First-principles data

Crystal, Symmetry, Functional, Result
tetragonal Ca2CrWO8, I-4m2, RPBE, calculated energy band gap 2.81 eV
monoclinic FeNi2Br6, C2/m, DFT-PBEsol, maximum atom-resolved spin moment 3.538 μB